{"formula": "Mo(CH3C(CH2)(CH3)N)((CH3)3CN) adsorbed on Si-terminated tetragonal MoSi2(112)", "xc": "rev-vdW-DF2", "minimum bond length from adsorbed-species molybdenum to surface silicon [Å]": 2.56, "shortest Mo-Mo bond length at the adsorbate/surface interface [Å]": 3.25, "minimum bond length from adsorbed-species carbon to surface silicon [Å]": 1.92, "minimum bond length from adsorbed-species nitrogen to surface silicon [Å]": 1.78, "longest C–C bond in the adsorbed species [Å]": 1.56, "length of the longest Mo-N bond within the adsorbed species [Å]": 2.01}